[RPBE//rev-vdW-DF2] reaction Ti(N(CH3)2)2Cl2* → Ti(N(CH3)2)Cl2* + N(CH3)2* on Si-terminated C54-TiSi2(111) precovered with 7.3 CH3 per nm², 1.36 nm² cell (remark: the surface itself rearranges; the layer rearranges into a lower form than its reference; an adsorbed state may be short-lived; the layer has a lower arrangement that the search missed; counts from the reactant's rearranged layer; the top may be too high, as its layer is in a higher form than the reactant's; may include a further rebuilding of the surface; a lower path, on which other bonds change too, may exist; the reactant is unbound in this method, so this means little): transition-state energy relative to the adsorbed reactant = 5.80 eV
[transition-state theory on rev-vdW-DF2//r2SCAN+rVV10] clean bixbyite-type Y2O3(111), etch step CH2F2(g) → CH2F (on 1 O and 1 Y) + F (on 3 Y) (CH2F2 breaking its C-F bond), 1.94 nm² cell (remark: not checked against measurements): log10 of the reaction rate per free site in s⁻¹ from the gas phase at 1 Torr and 250 °C = -4.0, log10 of the reaction rate per free site in s⁻¹ from the gas phase at 1 Torr and 600 °C = -1.2, log10 of the forward rate constant (s⁻¹) at 25 °C, starting from the adsorbed reactant = -9.5, log10 of the forward rate constant (s⁻¹) at 250 °C, starting from the adsorbed reactant = 0.2, log10 of the forward rate constant (s⁻¹) at 600 °C, starting from the adsorbed reactant = 5.5